Calculated properties

* SnGe3 [R3m]: GFN1-xTB (tight binding) V/N 26 Å³ per atom